{"compound": "bare hexagonal La2O3(0001)", "system": "C atom (bonded to O and 2 C) of intact adsorbed hexafluoroacetylacetone (enol), coverage 0.83 per nm²", "method": "PBEsol ΔSCF on r2SCAN+rVV10 geometries", "remark": "not checked against measurements; a little less sure, as it converged slowly", "core-level C 1s binding-energy shift (relative to C bonded to O and 2 C in gaseous Hhfac, 1.31, 1.36 and 1.52 Å from its heavy neighbours) [eV]": -2.74}